Calculations on Ru2Cu3Al5(100) (C2/m) (6.1 Å thick) with PBEsol yield a surface energy per unit area of 2.27 J/m2.
Calculations on Mg3STe2(11-20) (P-3m1) (10.0 Å thick) with r²SCAN+D3(BJ) yield an electron affinity χ of 3.83 eV.
Calculations on PdNiGe2(100) (Pmn2_1) (3.5 Å thick) with PBEsol yield a density of states within about 0.2 eV of the Fermi energy of 0.597 states/eV per atom.
With PBEsol, we obtain for Cd_B in MoB4 (Immm) (1 out of 20) a lattice parameter a of 2.988 Å, a b-axis length of 5.172 Å, a c lattice constant of 5.786 Å, an average distance from the dopant site to its 4 nearest neighbors of 2.273 Å and a ΔV_atom/V_atom of 6.637 %.
With r²SCANh, we obtain for ZnGeN2(11-20) (R3m) (4.8 Å thick) an ionization potential of 6.22 eV.
Calculations on BiAuO3(010) (Ama2) (6.6 Å thick) with PBEsol yield an ionization potential of 5.46 eV.
With SevenNet-0 (machine-learned potential), we obtain for the (110) surface of Mn2CoAu (P4/mmm) (8.4 Å film) (remark: not the ground state) a surface energy per unit area of 1.08 J/m2.
Calculations on CdZn2S2Se(11-20) (P3m1) (5.9 Å thick) with PBEsol yield an ionization potential of 5.87 eV.
With PET-OMat-S (machine-learned potential), we obtain for Bi substituting for Sn in SnSi5 (P3m1) (1 in 4) a substitution energy E_sub of 1.06 eV.
Calculations on ilmenite-type MgGeO3(11-20) (R-3) (5.0 Å thick) with PBEsol yield an electron affinity χ of 4.21 eV.
Calculations on v_Si^× (site 3 of 5) in ordered Ge0.25Si0.75 (R3) (Si-rich limit, 24-atom supercell) with SevenNet-0 (machine-learned potential) yield a ΔEf of 2.37 eV.
With PBEsol, we obtain for ordered Sc0.125Ga0.125Al0.75N (F-43m) an isotropic shear modulus μ (Hill approximation) of 95.34 GPa, a VRH-averaged elastic modulus E of 245.1 GPa, a maximum phonon frequency at Γ (simulation cell) of 734.6 1/cm and a ΔH_mix relative to GaAl3N4 (P-43m) and ScAl3N4 (P-43m) of 5.852 meV atom⁻¹.
Calculations on Pb_In (site 2 of 3) in ordered In0.6Al0.4P0.8As0.2 (Cm) (1 out of 9) with r2SCAN (remark: doubtful: it includes the strain energy of another functional's geometry) yield a substitution energy E_sub of 1.77 eV.
Calculations on YInN2(110) (P4/mmm) (9.5 Å thick) with PW91 (remark: doubtful: it includes the strain energy of another functional's geometry) yield a surface energy per unit area of 0.75 J/m2.
With r2SCAN, we obtain for chalcopyrite CdSnAs2(110) (8.7 Å thick) an ionization potential of 5.17 eV.
With r2SCAN, we obtain for v_O^× in BNbO4 (I4_1/amd) (36-atom supercell, referenced to the pure elements) (remark: doubtful: it includes the strain energy of another functional's geometry) a ΔEf of 5.20 eV.
Calculations on anti-CdI2-type Ti2O(10-10) (P-3m1) (7.7 Å thick) with r2SCAN yield a surface energy per unit area of 2.95 J/m2.
Calculations on ordered CdTe0.75Se0.125S0.125 (F-43m) with Stillinger-Weber (force field) yield a volume of 31.9 Å^3/atom.
With PBE0@PBE, we obtain for beta-cristobalite SiO2(110) (I-42d) (7.1 Å thick) a theoretical band gap of 6.37 eV. Experiment gives bulk SiO2 (amorphous, fused silica) a band gap of 9.0 eV (298 K).
With LDA, we obtain for CoNiSi4(110) (I4_1/amd) (3.8 Å thick) (remark: doubtful: it includes the strain energy of another functional's geometry) a surface energy per unit area of 1.90 J/m2.
With PBEsol, we obtain for La_Ba in trigonal BaSi2 (1 out of 9) a substitution energy E_sub of -0.23 eV.
With PET-OMAD-S (machine-learned potential), we obtain for Ta3Nb2VN6 (P31m) a volume of 11.0 Å^3/atom.
With PBE+D3(BJ), we obtain for a neutral Sn vacancy (site 4 of 4) in Sn2S2TeSe (P3m1) (36-atom cell) a density of states within about 0.4 eV of the Fermi energy of 0.200 states/eV per atom.
Calculations on TiPtSi2 (Pmn2_1) with RPBE+SOC yield a density of states within about 0.2 eV of the Fermi energy of 0.429 states/eV per atom.